DFT results

layered α-LiAlO2, lead atom occupying an aluminum lattice site (PbAl), -0.75% (0001) biaxial strain ({111} of the parent cubic lattice), 1 out of 7 replaced | r2SCAN+D3(BJ) | calculated widest DOS gap near the Fermi level EF 3.246 eV | calculated energy separation between the highest filled and lowest empty states 0.449 eV
SnBiSbTe4 in R3m, #160, neutral antimony vacancy defect (VSb), periodic cell with 28 atoms | rev-vdW-DF2 | calculated widest DOS gap near the Fermi level EF 0.466 eV | calculated energy separation between the highest filled and lowest empty states 0.000 eV
ZnTe in F-43m | HSE06@PBE | calculated widest DOS gap near the Fermi level EF 2.375 eV | calculated energy separation between the highest filled and lowest empty states 2.375 eV [experimental value: band gap 2.25 eV (sphalerite, at Γ)]
ZnSiN2 in R-3m, #166 | HSE06@PBE | calculated widest DOS gap near the Fermi level EF 3.663 eV | calculated energy separation between the highest filled and lowest empty states 3.663 eV
ordered AgAl0.5Ga0.5Se2 in I-4, #82, neutral selenium vacancy defect (VSe), periodic cell with 40 atoms | RPBE | calculated widest DOS gap near the Fermi level EF 1.114 eV | calculated energy separation between the highest filled and lowest empty states 1.114 eV
elpasolite (K2NaAlF6), magnesium atom occupying a sodium lattice site (MgNa), 1 out of 4 | DFT-PBE | calculated widest DOS gap near the Fermi level EF 6.462 eV | calculated energy separation between the highest filled and lowest empty states 0.000 eV
CdZn2Te3 in P3m1, #156 | DFT-HSE06 | calculated widest DOS gap near the Fermi level EF 1.684 eV | calculated energy separation between the highest filled and lowest empty states 1.684 eV
ordered Mg0.2Zn0.8O in R-3m, #166, neutral oxygen vacancy defect (VO) (site 1 of 3), periodic cell with 40 atoms | HSEsol | calculated widest DOS gap near the Fermi level EF 1.249 eV | calculated energy separation between the highest filled and lowest empty states 1.249 eV [experimental value: Mg0.2Zn0.8O (alloy, wurtzite, P63mc): optical gap 3.75 eV (film, 300 K, nominal composition, Mg fraction 0.1725 by EDX, Tauc plot of absorption)]